Calculated properties

Formula & Space group & System & Method & Mean atomic volume [Å³ per atom] \\
\hline
NbAl6 & C2/m & -0.8% uniaxial strain along [001] & PET-OMat-S (machine-learned potential) & 16.7 \\